First-principles data

r²SCAN predicts that L21 Fe2MnSi has a surface energy of the most stable facet and termination of 2.13 J/m² and a WF of the most easily formed facet in its most stable termination of 4.48 eV.